Computed values

With hybrid DFT (HSE06), we obtain for tetragonal NiPd₂Sc₃ in P4/mmm (-3% strain along [110], no Poisson relaxation) (remark: without LO-TO splitting) a highest zone-center phonon frequency of 271 cm⁻¹.
Calculations on tetragonal CaCo₂Si₂ in I4/mmm ((001) biaxial strain, ε = -1.2%) with PBEsol+DMFT yield a largest lasting moment of a d shell in the paramagnet of 0.073 μB, a largest instantaneous moment of a d shell of 1.343 μB and a mass enhancement of the quasiparticles of 1.197.
With r²SCAN+rVV10, we obtain for orthorhombic tin(IV) oxide in Pbca ((001) biaxial strain, ε = +1.5%) an energy relative to the unstrained cell of 5.363 meV/atom and a mean in-plane stress, positive in tension of 4.343 GPa.
With DFT (PBEsol), we obtain for Ba2SeH2 in P-3m1 a static dielectric constant of 10.6.